{"compound": "molybdenum(VI) oxide-II", "space_group": "P2₁/m, monoclinic", "system": "two-dimensional (2D) nanosheet, 2L", "experiment": "MoO3 (Pnma): ionisation energy = 9.5 eV", "method": "r2SCAN+rVV10", "VBM depth below vacuum [eV]": 8.8}
{"compound": "c-boron arsenide", "experiment": "a = 4.772 Å (zincblende)", "method": "DFT-r2SCAN", "unit cell dimension a [Å]": 4.787}
{"compound": "In3Al2AsSb4", "space_group": "Cm", "system": "Cd substituting for In (site 2 of 3), 1 in 9", "method": "DFT-PBE", "unit cell dimension a [Å]": 14.96, "lattice parameter b [Å]": 4.440, "lattice constant c [Å]": 11.05, "average distance from the dopant site to its 4 nearest neighbors [Å]": 2.790, "ΔV_atom/V_atom [%]": -0.923}
{"compound": "cubic La₄Mg₃Zn", "space_group": "Im3̄m, cubic", "system": "neutral vacant La site, 32-atom host supercell, chemical potentials taken from the elemental phases", "method": "PET-OMat-S (machine-learned potential)", "E_f [eV]": 1.7}